When an O atom (bonded to 1 In, 1 Ga and 1 Zn; 3.53 Å from the defect) at an O vacancy (charge 0; the missing O was bonded to 1 In, 2 Ga and 1 Zn; nearest metals In at 1.6 Å, Zn at 2.0 Å, Ga at 2.3 Å, Ga at 2.5 Å and Ga at 2.8 Å) in amorphous InGaZnO4 is calculated with r2SCAN (remark: such values missed their lab check; a learned potential made the glass), the ¹⁷O QCC (C_Q) is 5.61 MHz and the η (EFG) is 0.46.